Task: estimate the rev-vdW-DF2 with HSE06 band edges result for interstitial Mo in ceria (CeO2) [Fm-3m] (with the pure elements as reservoirs) (remark: a lower state may be missing; not checked against measurements).
Answer: formation energy with Fermi level in mid gap -0.74 eV and most stable charge with Fermi level in mid gap 2 e

Q: What does r2SCAN give for an O atom (bonded to 1 In and 3 Zn; 3.92 Å from the defect) at an O vacancy (charge 0; the missing O was bonded to 1 In and 3 Zn; nearest metals In at 1.4 Å, Zn at 1.7 Å, Zn at 2.1 Å, Zn at 2.4 Å and Ga at 3.7 Å) in amorphous phase of InGaZnO₄ (270 K/ps quench) (remark: not checked against measurements; a learned potential made the glass; with the core hole its sign may differ)?
A: The initial-state O 1s binding-energy shift (relative to its element's mean in the defect-free film) is -0.16 eV and the initial-state O 1s binding-energy shift (relative to the same atom without the defect) is 0.17 eV.

Q: What does r²SCAN+rVV10 give for the reaction O-H* + GeCl4 → O-GeCl3* + HCl on methylated amorphous SiO₂ as a model for SiOCH, with 2.8 Si–CH₃ nm⁻² and 1.4 OH nm⁻² (supercell area of 1.45 nm²) (remark: one patch of a glass that a learned potential made; the slab may have a lower form)?
A: The length of the new Ge-O bond in the product is 1.73 Å.

Task: estimate the r²SCAN on r²SCAN+rVV10 geometries result for a C atom (in CH3; bonded to 3 H, and to Si of the surface) of reacted AlMe3 (split into C2H6Al (on Si) and CH3 (on Si)) on clean Si(100)-p(2×2) with buckled dimers (coverage 0.85 × 10¹⁴ cm⁻²) (remark: other products may be lower).
Answer: Bader charge of C (ground state) -0.62 e, Bader charge of C (with the core hole, counting its charge) -1.41 e and adsorbate's gain of Bader electrons with the core hole (which overstates the charge transfer) 0.26

Q: What does HSE06 ΔSCF give for an O atom (bonded to 1 H at 0.98 Å, 1 Ga at 1.88 Å and 1 Zn at 2.02 Å; bonded to the added H; 2.2 Å into the amorphous InGaZnO4 from the interface) at Si on Ga's site with added H (charge +2; 2.2 Å into the amorphous InGaZnO4 from the interface) in a stack of amorphous Al₂O₃ film on amorphous InGaZnO₄ (remark: atoms' shifts narrowly missed their lab check; one small model of the interface; includes a wider rearrangement of the stack)?
A: The core-level O 1s binding-energy shift (relative to the same atom without the defect) is 1.86 eV.

Q: What does rev-vdW-DF2//r²SCAN+rVV10 give for a full inhibitor layer of butanethiol (bound by BuSH + NH2* → C4H9S* + NH3) on non-crystalline Si₃N₄ with 4.3 surface NH₂ and 4.3 surface NH per square nanometer (1.16 nm² supercell, coverage of 2.6 molecules/nm²) (remark: r2SCAN+rVV10 missed its lab check on layers' densities and losses; one patch of a glass that a learned potential made; the slab has a lower form; this layer may not form)?
A: The mean reaction energy per molecule is -0.39 eV and the reaction energy of putting back the most weakly held molecule is -0.41 eV.

Q: What does B3LYP-D4/C-PCM give for the second transition state in the aqueous cleavage of the Si-Si bond of Si(SiH3)2(OH)-SiH3 (a cluster model of silicon) by F⁻ with NH4⁺ (3 further explicit waters, etchant at 1 mol/L, its parts already together, associative path; at this point: Si-Si breaks)?
A: The Si-Si distance (bond to the leaving group) is 3.482 Å and the magnitude of the imaginary frequency is 83 cm-1.

Q: What does PBEsol ΔSCF on r²SCAN+rVV10 geometries give for a C atom (bonded to N and 3 C) of intact adsorbed tBuNH2 on bare Ru(0001) (coverage 0.99 per nm²) (remark: not checked against measurements)?
A: The core-level C 1s binding-energy shift (relative to C bonded to N and 3 C in gaseous tBuNH2, after adding the adsorbate-free surface's work function) is -0.06 eV.